We ran r²SCAN+rVV10 on rhombohedral La2CCl (R-3m, No. 166) and found that its mass density is 5.79 g/cc, its formation energy ΔEcp relative to the most competing phases is -49 meV per atom, its E_coh is 5.67 eV/atom and its Fermi-level density of states is 0.40 per eV per atom.

When layered Li2MnO3 (C2/m) is calculated with r²SCAN+U, the mass density is 3.93 g/cc and the formation energy ΔEcp relative to the most competing phases is -82 meV per atom. Experimentally, Li2MnO3 (C2/m) has a density of 3.9 g/cm³ (monoclinic).

When CoTeO3 (Pnma) is calculated with DFT-r2SCAN, the mass density is 6.51 g/cc, the formation energy ΔEcp relative to the most competing phases is 76 meV per atom and the E_coh is 4.18 eV/atom.

We ran DFT-r2SCAN on cubic LiPtAl2 intermetallic (Fm-3m, No. 225) and found that its mass density is 7.70 g/cc, its formation energy ΔEcp relative to the most competing phases is -12 meV per atom, its E_coh is 4.50 eV/atom and its Fermi-level density of states is 0.23 per eV per atom.

When monoclinic Li2MnB5O10 (P21/c, No. 14) is calculated with r²SCAN+U, the mass density is 2.59 g/cc and the formation energy ΔEcp relative to the most competing phases is 57 meV per atom.

When rhombohedral Sc3RhO6 (scandium rhodium oxide) (R-3, No. 148) is calculated with DFT-r2SCAN, the mass density is 4.77 g/cc, the formation energy ΔEcp relative to the most competing phases is 5 meV per atom and the E_coh is 6.57 eV/atom.

We ran DFT-r2SCAN on NaVO2 (R-3m) and found that its mass density is 4.27 g/cc and its formation energy ΔEcp relative to the most competing phases is -45 meV per atom.

When cubic Fe15Pd intermetallic (Pm-3m, No. 221) is calculated with DFT-r2SCAN, the mass density is 8.19 g/cc, the formation energy ΔEcp relative to the most competing phases is 1 meV per atom, the E_coh is 4.65 eV/atom and the Fermi-level density of states is 0.66 per eV per atom.

When trigonal Cs2LiGaF6 (cesium lithium gallium fluoride) (P-3m1, No. 164) is calculated with DFT-r2SCAN, the mass density is 4.47 g/cc, the formation energy ΔEcp relative to the most competing phases is -5 meV per atom and the E_coh is 4.19 eV/atom.

We ran r²SCAN+rVV10 on CaIn2As2 (P63/mmc) and found that its mass density is 5.27 g/cc, its formation energy ΔEcp relative to the most competing phases is -52 meV per atom and its E_coh is 3.50 eV/atom.

When orthorhombic CdIn4Sb4S (Imm2, No. 44) is calculated with DFT-r2SCAN, the mass density is 5.47 g/cc, the formation energy ΔEcp relative to the most competing phases is 37 meV per atom and the E_coh is 2.70 eV/atom.

When orthorhombic TaMn2B4 (tantalum manganese boride) (Immm, No. 71) is calculated with DFT-r2SCAN, the mass density is 8.98 g/cc, the formation energy ΔEcp relative to the most competing phases is -13 meV per atom, the E_coh is 6.17 eV/atom and the Fermi-level density of states is 0.24 per eV per atom.

We ran DFT-r2SCAN on orthorhombic Li6RhIn intermetallic (Amm2, No. 38) and found that its mass density is 3.31 g/cc, its formation energy ΔEcp relative to the most competing phases is 50 meV per atom and its Fermi-level density of states is 0.42 per eV per atom.

We ran r²SCAN+rVV10 on rhombohedral Bi2Te3 (R-3m) (no spin) and found that its mass density is 7.59 g/cc and its E_coh is 2.79 eV/atom. Measurements on Bi2Te3 (R-3m) find a cohesive energy of 2.34 eV per atom (heats of formation). Measurements on Bi2Te3 (tellurobismuthite, R-3m) find a density of 7.815 g/cm³.

When rhombohedral NaTiSe2 (sodium titanium selenide) (R-3m, No. 166) is calculated with DFT-r2SCAN, the mass density is 4.48 g/cc, the formation energy ΔEcp relative to the most competing phases is -34 meV per atom, the E_coh is 4.10 eV/atom and the Fermi-level density of states is 0.29 per eV per atom.

We ran DFT-r2SCAN on hexagonal GdZnGe (gadolinium zinc germanide) (P63/mmc, No. 194) and found that its mass density is 7.94 g/cc, its formation energy ΔEcp relative to the most competing phases is -68 meV per atom, its E_coh is 3.87 eV/atom and its Fermi-level density of states is 0.18 per eV per atom.